First-principles data

Sr2Ag4In3Sn (P-4m2, No. 115)
functional: DFT (r2SCAN)
density: 6.95 g cm⁻³